Calculated properties

3R-molybdenum disulfide, chlorine interstitial (Cl_i)
functional: r²SCAN+rVV10
nearest-neighbour distance dNN of Cl (neighbour: S), charge +1: 1.91 Å
nearest-neighbour distance dNN of Cl (neighbour: S), charge -1: 2.49 Å